First-principles data

Ba2CaLi4N6Si2 (space group C2/m) by DFT (r2SCAN) => formation energy from the elements -1.00 eV atom⁻¹
BaF48Pd8Zn7 (space group P-1) by r2SCAN0 => formation energy from the elements -2.02 eV atom⁻¹
Nb6O13 (space group C2/m) by DFT (r2SCAN) => formation energy from the elements -2.80 eV atom⁻¹
RbMgSb (space group Cmcm) by DFT (r2SCAN) => formation energy from the elements -0.69 eV atom⁻¹
N4Pa3Y (space group P4/nmm) by DFT (r2SCAN) => formation energy from the elements -1.83 eV atom⁻¹
As3Cs2Li3SeW (space group Pc) by DFT (r2SCAN) => formation energy from the elements -0.79 eV atom⁻¹
Zr7NbNi4Pd4Sn8 (space group Imm2) by DFT (r2SCAN) => formation energy from the elements -0.73 eV atom⁻¹
La4MgSb5 (space group I4/m) by DFT (r2SCAN) => formation energy from the elements -1.18 eV atom⁻¹
AuRhZn2 (space group Fm-3m) by DFT (r2SCAN) => formation energy from the elements -0.34 eV atom⁻¹
GeO3Zn (space group P4/mbm) by r2SCAN+rVV10 => formation energy from the elements -1.65 eV atom⁻¹
CuTe (space group P-3m1) by DFT (r2SCAN) => formation energy from the elements -0.08 eV atom⁻¹ [experiment: CuTe (Pmmn): formation enthalpy = -6 kcal/mol (298 K)]
AlB31N32 (space group P-43m) by hybrid DFT (HSE06) => formation energy from the elements -1.25 eV atom⁻¹
B4Cd3LiTlZr3 (space group P3m1) by DFT (r2SCAN) => formation energy from the elements -0.56 eV atom⁻¹
F3H2NZn2 (space group P2_1) by hybrid DFT (HSE06) => formation energy from the elements -1.56 eV atom⁻¹
In2P4SnZn (space group I-42m) by r2SCAN+rVV10 => formation energy from the elements -0.30 eV atom⁻¹
Na15O20W4 (space group P-1) by r2SCAN+U => formation energy from the elements -2.11 eV atom⁻¹